Simulation summary

r²SCAN+rVV10 run on Sr2IrBiN (P4/mmm) finished: bulk modulus = 69 GPa